Within PBE+D3(BJ), monoclinic Mg2CdHgI8 (Pm) is found to have an energy of mixing ΔE_mix (reference states: MgHgI4 and MgCdI4, both in space group P21/m) of 0.113 meV per atom.